{"formula": "monoclinic CsRbWMo2Tc3Sb3Se3", "sg": "P2_1/m, monoclinic", "xc": "r²SCAN+rVV10", "modulus of rigidity (G) [GPa]": 19, "Young's modulus E [GPa]": 48}
{"formula": "monoclinic OsSbO4", "sg": "C2/c, monoclinic", "xc": "DFT (r2SCAN)", "volume [A^3/atom]": 12.7}
{"formula": "tetragonal Ba3Cu2In2O5Se2", "sg": "I4/mmm, tetragonal", "xc": "DFT (r2SCAN)", "volume [A^3/atom]": 17.9}
{"formula": "cristobalite-type BAsO4", "case": "V_O^× defect", "xc": "r²SCAN with the RPA's correction", "O vacancy formation energy with RPA correction [eV]": 2.94}
{"formula": "rhombohedral Zn3W3O8", "sg": "R-3m, rhombohedral", "xc": "DFT (r2SCAN)", "modulus of rigidity (G) [GPa]": 39, "Young's modulus E [GPa]": 106}
{"formula": "trigonal CsZn2ScS4", "sg": "P-3m1, trigonal", "xc": "r²SCAN+rVV10", "E_form [eV/atom]": -1.46}
{"formula": "monoclinic KBa6GdZr2Ti6O24", "sg": "Cm, monoclinic", "xc": "hybrid DFT (HSE06)", "calculated electronic band gap [eV]": 3.93}
{"formula": "AgSnF6", "sg": "P-1", "xc": "r²SCAN+rVV10", "calculated density [g/cc]": 5.10, "E_compound − E_competing phases [meV atom⁻¹]": -24, "cohesive energy (E_coh) [eV/atom]": 3.69}
{"formula": "rhombohedral ordered Ba0.8Ca0.2O", "sg": "R-3m, rhombohedral", "xc": "hybrid DFT (HSE06)", "calculated electronic band gap [eV]": 3.91}
{"formula": "cubic Bi3Al5O12", "sg": "Ia-3d, cubic", "xc": "DFT (r2SCAN)", "incompressibility [GPa]": 174}
{"formula": "tetragonal CaMg4O5", "sg": "I4/m, tetragonal", "xc": "DFT (r2SCAN)", "E_form [eV/atom]": -2.94}
{"formula": "tetragonal SrPdSe", "sg": "I4/mmm, tetragonal", "xc": "DFT (r2SCAN)", "E_form [eV/atom]": -1.15}